First-principles data

1. CoRu2 (space group P-6m2, hexagonal), (11-20) surface, 7.9 Å thick: DFT (PBEsol) electron work function 4.49 eV
2. La2YNi (space group Pnma), (100) surface, 10.4 Å film: r2SCAN meta-GGA electron work function 2.90 eV
3. GeMn2, (10-10) surface slab, around 14 angstroms thick, outermost manganese swapped out for nickel: HSEsol (remark: doubtful) electron work function 4.83 eV
4. V4Cr5 (space group I4/mmm), (110) surface, 18.3 Å film: HSE06 hybrid DFT electron work function 4.94 eV
5. Au2Sb2Sn (space group R-3m, rhombohedral), (11-20) surface, 8.2 Å thick: HSE06 hybrid DFT electron work function 4.42 eV
6. Co3Zn (space group P-6m2), (11-20) surface, 6.3 Å film: r2SCAN meta-GGA electron work function 4.31 eV
7. MoNbO4 (space group I-4m2, tetragonal), (100) surface, 4.0 Å thick: DFT (PBEsol) electron work function 4.12 eV
8. C3Mo2W4 (space group Cm, monoclinic), (010) surface, 18.0 Å thick: r2SCAN meta-GGA electron work function 4.55 eV
9. AgHf, (001) surface slab, ~13 Å thick: r2SCAN meta-GGA electron work function 4.38 eV
10. Ca2CuO3 (space group Immm), (100) surface, 8.1 Å film: HSE06 hybrid DFT electron work function 3.42 eV
11. CNb2SSe (space group P3m1, trigonal), 2D form, layer count 3: r2SCAN+rVV10 (remark: doubtful) electron work function 5.17 eV
12. Pd4RhZn5 (space group P4/mmm, tetragonal), (101) surface, 8.9 Å thick: DFT (PBEsol) electron work function 4.39 eV
13. Ca3Hf2TaN6 (space group C2/m), (100) surface, 13.9 Å film: HSE06 hybrid DFT electron work function 1.51 eV
14. CoGe2Ti (space group P4/nmm, tetragonal), (100) surface, 5.5 Å thick: DFT (PBEsol) electron work function 4.50 eV
15. LaRuSn (space group C2/m, monoclinic), (001) surface, 14.9 Å thick: BLYP electron work function 2.01 eV
16. ordered Ti2In0.5Ga0.5 (space group C2/m, monoclinic), (110) surface, 11.4 Å thick: DFT-LDA electron work function 3.06 eV
17. RhSb2Sr6 (space group P-62m, hexagonal), (10-10) surface, 22.5 Å thick: MS-B86bl electron work function 2.28 eV
18. Pd2Te3 (space group R-3m, rhombohedral), (10-11) surface, 14.3 Å thick: BEEF-vdW electron work function 4.98 eV
19. C2Hf3N3Zr2 (space group I4mm, tetragonal), (110) surface, 4.6 Å thick: r2SCAN+SOC (remark: doubtful: the k-mesh, or the interpolation on it, may be too coarse) electron work function 2.64 eV
20. RuCoCu (space group P-3m1), (10-10) surface, 4.5 Å film: r2SCAN meta-GGA electron work function 4.61 eV
21. AsBiRu (space group P2_1/c, monoclinic), (010) surface, 9.7 Å thick: SG4 electron work function 4.27 eV
22. MgLa2 (space group P4/mmm), (110) surface, 5.3 Å film: SG4 electron work function 3.02 eV
23. HfS4Sb (space group C2/m, monoclinic), 2D form, 1-layer: DFT-LDA (remark: doubtful) electron work function 6.10 eV
24. Al2CoIr, (110) surface slab, ~10 Å thick: DFT (PBEsol) electron work function 5.04 eV